When half-Heusler MgCuSb [F-43m] is calculated with PBE, the theoretical band gap is 0.00 eV.

When ordered Ga0.5Al0.5Sb [P-4m2, #115] is calculated with HSEsol, the theoretical band gap is 1.06 eV.

When Be5MgN4 [P2/m, #10] is calculated with PBE, the theoretical band gap is 3.33 eV.

When Hf2SnTa2 [R-3m, #166] is calculated with r2SCAN, the theoretical band gap is 0.00 eV.

We ran HSE06 on actinium chloride [P63/m, #176] and found that its theoretical band gap is 6.38 eV.

We ran HSE06 on half-Heusler AsHfRh and found that its theoretical band gap is 0.99 eV.

We ran r²SCAN+D4 on AsBr3Cl4 [P21212, #18] and found that its theoretical band gap is 1.64 eV.

We ran HSE06 on AuCl3Cs [P-1, #2] and found that its theoretical band gap is 1.00 eV.

We ran r²SCAN+rVV10 on CsMo3O9 [C2/m] and found that its theoretical band gap is 0.80 eV.

When Ni12H [P-3m1] is calculated with r2SCAN, the theoretical band gap is 0.00 eV.

We ran r²SCAN0 on KO9P3Zn [P-6c2, #188] and found that its theoretical band gap is 7.95 eV.

Experimentally, ZnIn2S4 (layered) has a band gap of 2.87 eV (300 K, E perpendicular to c, absorption). When ZnIn2S4 [I-42m] is calculated with HSE06, the theoretical band gap is 1.74 eV.

We ran r²SCAN+rVV10 on Cu2PtCl4F2 [C2/m] and found that its theoretical band gap is 0.75 eV.

When CdMnCr4Se8 [F-43m] is calculated with r2SCAN, the theoretical band gap is 0.73 eV.

When BaO2 [Cmcm] is calculated with HSE06, the theoretical band gap is 4.24 eV.

When BrClFr5I3 [R3m, #160] is calculated with r²SCAN+rVV10, the theoretical band gap is 4.22 eV.